DFT results

DFT (PBEsol) predicts that the (001) facet of NbRe (Cmmm, orthorhombic) has a surface energy per unit area of 3.20 J m-2.